Computed values

PBEsol gives CaIrFeGe2 (space group I-4m2) a lattice parameter along the a axis of 4.058 Å, a cell length c of 10.26 Å, a mass per unit volume of 8.518 g/cm3, a mean NN distance of 2.544 Å and a minimum distance between any two atoms of 2.392 Å. TM predicts that AgZn2AlSe4 (space group I-42m, tetragonal) has a calculated smallest valence-to-conduction band gap at the same k-point of 1.316 eV. r2SCAN gives La4YSe5 (space group I4/m, tetragonal) a lattice parameter along the a axis of 9.540 Å, a cell length c of 6.053 Å, a mass per unit volume of 6.266 g/cm3, a mean NN distance of 2.968 Å and a minimum distance between any two atoms of 2.908 Å. r²SCAN+SOC predicts that Ga substituting for As (8-fold site) in NbAs2 (space group C2/m) (1 in 24) (remark: doubtful: it includes the strain energy of another functional's geometry) has a substitution energy E_sub of 1.65 eV. HSE06 predicts that the (010) surface of BaCu2Sb2Se6 (space group P-1, triclinic) (t_film = 6.8 Å) has a surface energy of 0.06 J/m^2. PBEsol predicts that the (001) surface of Cs2PaF7 (space group C2/c, monoclinic) (t_film = 7.0 Å) has an electron affinity (EA) of 3.21 eV. PET-OMAD-S+D3(BJ) (machine-learned potential) gives Be4Si3CN8 (space group C2, monoclinic) a formation enthalpy of -1.18 eV/atom. PBEsol gives a substitutional Zr impurity at the vanadium site (Zr_V) in CsVN2 (space group Fd-3m, cubic) (substituted fraction x = 1/8) (remark: doubtful) a total magnetic moment per cell of 0.097 μB and a max. atomic spin moment m_s of 0.005 μB. HSE06 predicts that a neutral vacancy on the S sublattice (V_S) (site 5 of 5) in Cd6HgS5Se2 (space group R3m, rhombohedral) (supercell of 42 atoms) has a calculated largest gap near E_F of 1.269 eV and a calculated HOMO-LUMO energy gap ΔE_HL of 1.269 eV. r²SCAN+D3(BJ) predicts that a nanosheet of InSe3 (space group P1, triclinic) (1 layer thick) (remark: doubtful) has an E_vac − E_VBM of 5.29 eV. rev-vdW-DF2 gives a substitutional Y impurity at the La site (Y_La) in LaPt2Ag3 (space group P6/mmm, hexagonal) (substituted fraction x = 1/6) a N(E) within ~0.4 eV of E_F of 0.353 states/eV per atom. Stillinger-Weber (force field) predicts that Hg5Se3Te2 (space group Imm2, orthorhombic) has a Hill shear modulus of 16.61 GPa, an isotropic Young's modulus in the Voigt–Reuss–Hill (VRH) scheme of 44.62 GPa, a Poisson's ratio (Voigt–Reuss–Hill average) of 0.343, a v_L (polycrystal) of 2.912 km/s, an aggregate shear-wave velocity V_S of 1.423 km/s and an elastic Debye temperature θ_D of 152.7 K. optB88-vdW gives a neutral vacancy on the Ag sublattice (V_Ag) in NiAgAl3 (space group P3m1, trigonal) (45 atoms per supercell, pure elements as reference) (remark: doubtful: it includes the strain energy of another functional's geometry) an E_f of 0.15 eV. HSE06 gives Si substituting for As (site 2 of 2) in In4PAs2Sb (space group I-4) (1 in 8) a substitution energy E_sub of 1.93 eV. PBEsol gives La2NiSn4 (space group Amm2, orthorhombic) a lattice parameter along the a axis of 4.498 Å, a cell parameter along the b axis of 4.517 Å, a cell length c of 17.41 Å, a mass per unit volume of 7.616 g/cm3, a mean NN distance of 2.799 Å and a minimum distance between any two atoms of 2.486 Å. PBEsol gives the (11-20) surface of NiGeO3 (space group R-3, rhombohedral) (t_film = 9.9 Å) a magnetic moment of 0.40 μB per atom. r2SCAN predicts that Se substituting for Te (site 2 of 2) in Sn2AsTe (space group P-3m1) (1 in 9) has a substitution energy E_sub of -0.29 eV. r2SCAN predicts that PdZrMoSe6 (space group Cm) (remark: doubtful: it includes the strain energy of another functional's geometry) has a formation enthalpy of -0.75 eV/atom. LDA gives the (11-20) surface of Hf4GePN2 (space group P-6m2, hexagonal) (t_film = 8.2 Å) a N(E) within ~0.2 eV of E_F of 0.501 states/eV per atom. r2SCAN predicts that Al substituting for Zn (site 1 of 3) in ZnSe (space group R3m) (1 in 12) has a lattice parameter along the a axis of 4.025 Å, a cell length c of 29.65 Å, an average nearest-neighbor distance at the 4-coordinate dopant site of 2.437 Å and a per-atom volume change ΔV/V_0 of 1.605 %. mBEEF predicts that Pt4S4Se3Te (space group Pm, monoclinic) has a N(E) within ~0.4 eV of E_F of 0.150 states/eV per atom. PBEsol predicts that PtIn5 (space group I4/mcm, tetragonal) (remark: without LO-TO splitting) has a maximum zone-center phonon frequency (no LO-TO splitting) of 179 cm-1. PBEsol predicts that the (101) surface of Zr2N (space group I41/amd, tetragonal) (t_film = 8.1 Å) has a surface energy of 2.31 J/m^2. r2SCAN predicts that a neutral Zn-on-Cd antisite (Zn_Cd) in Cd2SnZn2Te5 (space group Cm, monoclinic) (30 atoms per supercell, pure elements as reference) has an E_f of 0.06 eV. LDA predicts that the (11-20) surface of Ru7Co (space group P-6m2, hexagonal) (t_film = 5.4 Å) has a N(E) within ~0.2 eV of E_F of 1.583 states/eV per atom, a degree of spin polarisation around E_F of -3.82 % and a max. atomic spin moment m_s of 1.406 μB. rVV10 predicts that a sheet of TeSe2 (space group R-3m) (3 layers) has an electron affinity (EA) of 5.53 eV. r2SCAN gives the (111) surface of Co8N (space group Fm-3m, cubic) (t_film = 12.3 Å) a workfunction of 5.17 eV. PBEsol predicts that a substitutional Br impurity at the Se site (Br_Se) (site 1 of 2) in Cu3PS2Se2 (space group Pmn21, orthorhombic) (substituted fraction x = 1/8) has a substitution energy E_sub of 0.28 eV. PBEsol predicts that a neutral Hf-on-Ti antisite (Hf_Ti) in HfTiN2 (space group R-3m, rhombohedral) (28 atoms per supercell, pure elements as reference) has an E_f of 0.13 eV. r2SCAN gives a substitutional Mo impurity at the vanadium site (Mo_V) in VCr3 (space group P4/mmm, tetragonal) (substituted fraction x = 1/8) a lattice parameter along the a axis of 4.058 Å, a cell length c of 2.869 Å, an average nearest-neighbor distance at the 8-coordinate dopant site of 2.504 Å and a per-atom volume change ΔV/V_0 of 0.874 %. HSE06 gives the (110) surface of Ca3Zn2Ge4 (space group C2/m) (11.7 Å film) a workfunction of 3.28 eV. HISS gives the (0001) surface of TaNi3 (space group R-3m, rhombohedral) (t_film = 19.2 Å) (remark: doubtful: it includes the strain energy of another functional's geometry) a surface energy of 2.50 J/m^2.